Computed values

Calculations on Mg3Y3PtAuAl [P-6] with DFT (PBEsol) yield an E_f of -0.65 eV atom⁻¹.